AlN (wurtzite), Y content 8.33% of cation sites ((0001) film at -1% biaxial strain, one quasi-random Al44Y4N48 cell, uniform polarization reversal through the layered hexagonal structure) was studied in DFT-r2SCAN, where its P_sp (half the switching charge along c) equals 131.7 μC/cm².
Hf0.5Zr0.5O2, polar orthorhombic phase (Pca21) ((101) film at +1% biaxial strain, one quasi-random Hf16Zr16O64 cell, uniform polarization reversal with the polar and spacer layers swapping roles) was studied in DFT (LDA) (remark: not checked against measurements), where its P_sp (half the switching charge along c) equals 54.2 μC/cm².
Within DFT-r2SCAN, wz-ZnO with Sc and compensating vacancies on 12.5% and 6.25% of the cation lattice sites, respectively (stress-free, one quasi-random Zn39Sc6O48 cell, uniform polarization reversal through the layered hexagonal structure) is found to have a P_sp (half the switching charge along c) of 68.5 μC/cm².
Within DFT (LDA), wurtzite AlN with Y on 33.3% of the cation sites ((0001) film at +3% biaxial strain, one quasi-random Al32Y16N48 cell, uniform polarization reversal through the layered hexagonal structure) is found to have a P_sp (half the switching charge along c) of 86.6 μC/cm².